First-principles data

Task: estimate the ωB97X-D3(BJ) result for the gas-phase oxidative addition MoCl4 + SiH4 → MoH(SiH3)Cl4.
Answer: Hirshfeld charge on the Mo in the first reactant 0.61 e, Si-H distance (reacting bond in the second reactant) 1.48 Å, Si-H Mayer bond order (reacting bond in the second reactant) 0.96 and Hirshfeld charge on the Si in the second reactant 0.29 e

Task: estimate the ωB97X-D3(BJ) result for the bimolecular oxidative-addition reaction between MoCl4(g) and N2H4(g) producing Mo(NH2)2Cl4(g).
Answer: Hirshfeld charge on the Mo in the first reactant 0.61 e, N-N distance (reacting bond in the second reactant) 1.42 Å, N-N Mayer bond order (reacting bond in the second reactant) 1.08 and Hirshfeld charge on the N at the reaction site in the second reactant -0.23 e

Q: What does ωB97X-D3(BJ) give for the addition channel of the gas-phase MoOCl3 + CH3OH reaction leading to Mo(CH3O)(OH)Cl3?
A: The Hirshfeld charge on the Mo in the first reactant is 0.76 e, the H-O distance (reacting bond in the second reactant) is 0.96 Å and the H-O Mayer bond order (reacting bond in the second reactant) is 0.98.

Task: estimate the ωB97X-D3(BJ) result for the gas-phase reaction MoCp2 + SiH3OH → MoH(OSiH3)Cp2 (second reactant: a molecular model of a lone silanol, in its smallest model; surface modeled: silica).
Answer: Hirshfeld charge on the Mo in the first reactant 0.36 e, H-O distance (reacting bond in the second reactant) 0.96 Å and H-O Mayer bond order (reacting bond in the second reactant) 0.94

Q: What does ωB97X-D3(BJ) give for the gas-phase addition MoO2F2 + Si2H6 → Mo(SiH3O)2F2?
A: The Hirshfeld charge on the Mo in the first reactant is 1.10 e, the Si-Si distance (reacting bond in the second reactant) is 2.33 Å, the Si-Si Mayer bond order (reacting bond in the second reactant) is 0.95 and the Hirshfeld charge on the Si at the reaction site in the second reactant is 0.2 e.

Q: What does ωB97X-D3(BJ) give for the gas-phase reaction MoO2Br2 + Si(NH2)(OSiH3)3 → MoO(NHSi(OSiH3)3)(OH)Br2 (second reactant: a molecular model of an amino group on oxide; surface modeled: silicon oxynitride)?
A: The Hirshfeld charge on the Mo in the first reactant is 0.83 e, the H-N distance (reacting bond in the second reactant) is 1.01 Å and the H-N Mayer bond order (reacting bond in the second reactant) is 0.93.

Task: estimate the ωB97X-D3(BJ) result for the gas-phase oxidative addition Mo(CO)5 + Si2H6 → Mo(SiH3)2(CO)5.
Answer: Hirshfeld charge on the Mo in the first reactant 0.27 e, Si-Si distance (reacting bond in the second reactant) 2.33 Å, Si-Si Mayer bond order (reacting bond in the second reactant) 0.95 and Hirshfeld charge on the Si at the reaction site in the second reactant 0.2 e

Task: estimate the ωB97X-D3(BJ) result for the addition channel of the gas-phase MoOF4 + BCl3 reaction leading to Mo(BCl2O)ClF4.
Answer: Hirshfeld charge on the Mo in the first reactant 1.13 e, B-Cl distance (reacting bond in the second reactant) 1.74 Å, B-Cl Mayer bond order (reacting bond in the second reactant) 1.33 and Hirshfeld charge on the B in the second reactant 0.16 e

Task: estimate the ωB97X-D3(BJ) result for the addition channel of the gas-phase MoO2Cl2 + SiH4 reaction leading to MoO(SiH3)(OH)Cl2.
Answer: Hirshfeld charge on the Mo in the first reactant 0.89 e, H-Si distance (reacting bond in the second reactant) 1.48 Å and H-Si Mayer bond order (reacting bond in the second reactant) 0.96

Q: What does ωB97X-D3(BJ) give for the gas-phase reaction MoO2Br2 + Si(OH)(OSiH3)3 → MoO(OSi(OSiH3)3)(OH)Br2 (second reactant: a molecular model of a lone silanol; surface modeled: silica)?
A: The Hirshfeld charge on the Mo in the first reactant is 0.83 e, the H-O distance (reacting bond in the second reactant) is 0.96 Å and the H-O Mayer bond order (reacting bond in the second reactant) is 0.93.

Q: What does ωB97X-D3(BJ) give for the addition channel of the gas-phase MoOF4 + NH3 reaction leading to Mo(NH2)(OH)F4?
A: The Hirshfeld charge on the Mo in the first reactant is 1.13 e, the H-N distance (reacting bond in the second reactant) is 1.01 Å and the H-N Mayer bond order (reacting bond in the second reactant) is 1.00.